Simulation summary

formula, symmetry, case, functional, lattice thermal conductivity in its best direction at 300 K by the Boltzmann equation in r2SCAN [W/(m K)], mean lattice thermal conductivity with one isotope of each element at 300 K by the Boltzmann equation in r2SCAN [W/(m K)], share of the heat-carrying phonons' scattering that is by four-phonon collisions in r2SCAN at 300 K [%], free path beyond which half of the heat is carried at 300 K by the Boltzmann equation in r2SCAN [nm], lattice thermal conductivity along a at 300 K by the Boltzmann equation in r2SCAN [W/(m K)], lattice thermal conductivity along b at 300 K by the Boltzmann equation in r2SCAN [W/(m K)]
Y2O2Te, C2/c, temperature: 300, r2SCAN meta-GGA, 6.78, 5.17, 7.78, 8.5, 2.77, 6.78